Computed values

We ran PBE+D3(BJ) on a sheet of 3R-WS2 in R3m (3 layers) (remark: doubtful) and found that its EA is 3.9 eV.
When the (11-20) surface of In2Ga3P5 in R3m (5.9 Å film) is calculated with rSCAN, the EA is 4.9 eV.
We ran DFT (LDA) on a 2D sheet of BiSbTe₃ in No. 160 (1 layer) and found that its EA is 4.6 eV.
Measurements on ZrO2 (phase not stated) find an electron affinity of 2.07 eV. When the (001) facet of monoclinic zirconia (5.2 Å film) is calculated with DFT-PBEsol, the EA is 3.2 eV.
We ran HSE06@PBE on the (010) facet of Cd₂MgC₃N₆ in No. 12 (15.5 Å film) and found that its EA is 2.3 eV.
We ran DFT (LDA) on the (110) facet of AlInN₂ in No. 122 (5.0 Å film) and found that its EA is 4.7 eV.
We ran PBEsol0 on the (112̄0) facet of SiGe in No. 187 (11.7 Å film, hydrogen-capped) and found that its EA is 2.9 eV.
We ran RPBE+D3 on the (112̄0) facet of Ga₂S₃ (gallium(III) sulfide) in No. 148 (6.2 Å film) (remark: doubtful: the cells may differ in a second way, such as a distortion that only some of them made, so their differences needn't come from the stated change) and found that its EA is 4.0 eV.
When the (001) facet of rock salt scandium nitride in No. 225 (13.6 Å film) is calculated with DFT-HSE06, the EA is 3.1 eV.
When F_O in a sheet of CaH₂O₂ (12.5% F) is calculated with WC, the EA is 1.1 eV.
We ran optB88-vdW on the (100) surface of ZrTiO4 in Pmn21 (5.8 Å film) and found that its EA is 3.6 eV.
We ran r2SCAN+rVV10 on the (10-10) surface of β-Sn3N4 in P63/m (7.6 Å film) and found that its EA is 6.1 eV.